{"compound": "monoclinic HfO2(-111) hydroxylated to 2.3 terminal OH/nm² and 2.3 bridging OH/nm²", "system": "reaction O-BCl2* + H2O → O-BCl(OH)* + HCl (co-reactant's ligand exchange; following O-H* + BCl3 → O-BCl2* + HCl; the grafted B is bonded to two O of the surface), 1.31 nm² cell", "method": "r2SCAN+rVV10", "remark": "the reference surface relaxed to a lower form", "ZPE correction to the activation energy relative to the adsorbed state [eV]": -0.04, "zero-point correction to E_TS − E(separated reactants) [eV]": 0.08, "ΔZPE of adsorption prior to reaction [eV]": 0.12}